{"formula": "Sc₄TiN₄ (scandium titanium nitride)", "sg": "#87", "case": "(100) surface, 13.9-Å-thick slab", "xc": "r2SCAN", "electronic density of states near the Fermi level (within about 0.2 eV) [states/eV per atom]": 0.483}
{"formula": "Ta3Mo5", "sg": "I4mm", "case": "(100) surface, 11.2 Å film", "xc": "LDA", "electronic density of states near the Fermi level (within about 0.2 eV) [states/eV per atom]": 0.712}